DFT results

1. YSc2N3 [C2/m, No. 12], +0.5% biaxial strain in the (001) plane: DFT (PBE) lowest optical phonon frequency at Γ (imaginary shown as negative) 139.2 cm⁻¹
2. AuGaSe2 [P3m1, No. 156]: MACE-MPA-0 (machine-learned potential) (remark: without LO-TO splitting) highest phonon wavenumber at q = 0 (without LO–TO splitting) 229 cm⁻¹
3. MgZn2Se3 [P3m1, No. 156]: DFT-LDA average volume per atom 22.9 Å^3/atom
4. ordered K0.5Li0.5S [P3m1, No. 156]: DFT (PBE) hole effective mass (harmonic mean over directions) 1.184 mₑ
5. Hf3Ta3C4 [P3m1]: DFT (PBEsol) electronic density of states near the Fermi level (within about 0.2 eV) 0.473 states/eV per atom
6. PtNi3Si8 [R-3m, No. 166]: DFT (PBE) average volume per atom 14.2 Å^3/atom
7. niobium pentoxide (Nb2O5) [Pbam, No. 55], +1% uniaxial strain along [010]: DFT (PBEsol) hole effective mass (harmonic mean over directions) 4.387 mₑ, energy difference ΔE with respect to the unstrained lattice 0.130 meV per atom, uniaxial stress (tension positive) 0.271 GPa
8. Eu6ZnIn [P-6m2, No. 187]: PET-OMat-S (machine-learned potential) formation energy from the elements -0.15 eV/atom